Compound	Case	Functional	Remark	Energy of the crystal that it was cut from relative to the bulk monoclinic (P21/c) phase [meV per cation]
5-cation-layer unsupported (011) slab of polar Pmn2_1 HfO2	indexing cell 3.4 Å × 5.1 Å × 3.8 Å, O-to-NH substitution density of 2 per 43 Å² per side	one-shot HSE06 on r²SCAN+rVV10 orbitals and geometries	not checked against measurements	136.2